Simulation summary

We ran r2SCAN+rVV10 on HfO₂ in the tetragonal P42/nmc structure with Ca replacing 3.12% of the cations, charge-balanced by vacancies on 1.56% of the O sites (epitaxially strained to the (001) plane of the polar phase at -2% biaxial strain, in its own lowest-energy orientation, single Hf₃₁CaO₆₃ SQS) and found that its average Z*_Born(Ca) is 2.55 e, its average Z*_Born(Hf) is 5.27 e and its average Z*_Born(O) is -2.63 e.